Calculated properties

CePdBi (space group P63/mmc) was studied in HSE, where its magnetization M equals 0.34 μ_B/atom.
Within HSE, Fe2Ni2Tl (space group R-3m) is found to have a magnetization M of 1.53 μ_B/atom.
Sr2MnCdO2Se2 (space group Cm) was studied in HSE, where its magnetization M equals 0.00 μ_B/atom.
MnCo2In (space group Fm-3m) was studied in PBEsol+SOC, where its magnetization M equals 1.13 μ_B/atom.
Within OFR2, rutile CrO2 (remark: not the ground state) is found to have a magnetization M of 0.00 μ_B/atom. In the lab, CrO2 (P42/mnm) shows a saturation moment per atom of 0.677 μB (0 K).
HfVBr6 (space group P-31m) was studied in HSE06+D3(BJ), where its magnetization M equals 0.00 μ_B/atom.
Within optB88-vdW, D019 WCo3 (space group P63/mmc) (+3% biaxial strain in the (10-10) plane, other dimensions held) is found to have a magnetization M of 0.24 μ_B/atom.
Within TPSS, Ni2Bi (space group Fd-3m) is found to have a magnetization M of 0.25 μ_B/atom.
Within HISS, Fe4Al3Si (space group P4/mmm) is found to have a magnetization M of 0.21 μ_B/atom.
Within vdW-DF, Co6Zn3SnPb2 (space group Immm) is found to have a magnetization M of 0.16 μ_B/atom.
Within PBEsol+SOC, HfMnCu3Zn (space group R3m) (remark: not the ground state) is found to have a magnetization M of 0.46 μ_B/atom.
BaMn2Bi2 (space group I4/mmm) was studied in HSE, where its magnetization M equals 0.00 μ_B/atom.
Pd4Ni (space group I4/mmm) (uniaxial [110] strain of +2%, laterally clamped) was studied in r2SCAN-L, where its magnetization M equals 0.43 μ_B/atom.
LaMn2Ge2N (space group Cmmm) was studied in r²SCAN, where its magnetization M equals 0.00 μ_B/atom.
TaCrSiC3 (space group P3m1) was studied in LDA, where its magnetization M equals 0.27 μ_B/atom.
Within HSE, LiRuCl6 (space group P-1) is found to have a magnetization M of 0.00 μ_B/atom.
Within PBEsol+SOC, Pt2Cu3Ni3 (space group Fmmm) is found to have a magnetization M of 0.14 μ_B/atom.
Within r2SCAN+SOC, γ′-Ni4N is found to have a magnetization M of 0.39 μ_B/atom.
MnRh2Al3 (space group P4/mmm) (under biaxial strain of +2% in the (110) plane) was studied in LDA, where its magnetization M equals 0.38 μ_B/atom.
Within HSE, AgCr2BiCl8 (space group I422) (remark: not the ground state) is found to have a magnetization M of 0.67 μ_B/atom.
MoIn2SbO8 (space group Cmmm) was studied in GGA-PBEsol (remark: not the ground state), where its magnetization M equals 0.08 μ_B/atom.
GdMnCo4 (space group F-43m) was studied in OFR2 (remark: not the ground state), where its magnetization M equals 2.75 μ_B/atom.
Within r²SCAN, Ru3Mo3N4 (space group P4mm) is found to have a magnetization M of 0.18 μ_B/atom.
Within PBEsol+SOC, Cr6ZnSi (space group P4/mmm) (remark: doubtful) is found to have a magnetization M of 0.73 μ_B/atom.
Co3NiMn4 (space group Im-3m) was studied in LDA, where its magnetization M equals 1.96 μ_B/atom.
Within LDA, V2NbFe (space group P4/mmm) is found to have a magnetization M of 0.07 μ_B/atom.
VPt3 (space group Pm-3m) (+3% strain applied along the [001] axis) was studied in GGA-PBEsol, where its magnetization M equals 0.32 μ_B/atom. In the lab, unstrained VPt3 (Cu3Au type, Pm-3m) shows a saturation moment per atom of 0.0253 μB (atomically ordered).
MnFe2ZnN (space group P4/mmm) (+1% biaxial strain in the (110) plane) was studied in PBEsol+SOC, where its magnetization M equals 1.37 μ_B/atom.
Within GGA-PBEsol, Ti4NbCo (space group P4/mmm) (+4.5% shear strain between [001] and [100]) is found to have a magnetization M of 0.03 μ_B/atom.
Within HSE, Co6SiGe2 (space group P-62m) is found to have a magnetization M of 1.10 μ_B/atom.
Within LDA, MnCo2AuN (space group P4/mmm) (on the lattice of MnCo2CuN) is found to have a magnetization M of 0.70 μ_B/atom.
Within GGA-PBEsol, Hf6Mn3NiIr2 (space group Immm) is found to have a magnetization M of 0.03 μ_B/atom.